First-principles data

bare platinum(111), reaction [C2H3O2]* + MoCl5 → Cl* + [C2H3O2]MoCl4* at a full inhibitor layer of acetic acid (bound by AcOH → C2H3O2* + ½ H2; 7.2 per nm²), less one molecule per cell,, supercell area of 1.67 nm²; r2SCAN+rVV10 (remark: not checked against measurements); transition-state energy relative to the separated reactants -0.48 eV
Mo3Si (No. 223), F trapped at a vacancy of Si, fluorine with 5 Mo in its first coordination shell; DFT (r2SCAN); energy quantum of the softest of the three localised fluorine vibrations with the host held fixed 32 meV; F LVM energy (middle of 3 modes, fixed host) 34 meV; highest F vibrational frequency ħω in the rigid-lattice approximation 39 meV